crystal; case; theory; remark; shift of the vacuum level from the unmodified surface (against the potential deep in the slab) [eV]
rearranged form of fluorinated α-Al2O3(1-102), with terminal F and bridging F, after adsorbing 3.3 HF per nm²; 1.22 nm² cell; rev-vdW-DF2//r²SCAN+rVV10; a rebuilt layer, which a real surface needn't reach; 0.75
OH/H2O-terminated GaN(0001) (3:1, one ligand on every top Ga) after HCl adsorption at 3.8 nm⁻²; 1.05 nm² cell; HSE06//r²SCAN+rVV10; "a rebuilt layer, which a real surface needn't reach; the polar slab has an unscreened field; the starting surface has a lower form"; 0.32
reconstructed (101) surface of α-cristobalite SiO2 with NH2, with 2.5 HF per nm² adsorbed; 1.63 nm² cell; r²SCAN+rVV10; the surface is metastable, as it has a lower form; 0.87
bare SrO-terminated tetragonal SrTiO3(001) after adsorption of 9.9 HF per nm²; 1.21 nm² cell; RPBE//r²SCAN+rVV10; a rebuilt layer, which a real surface needn't reach; 2.42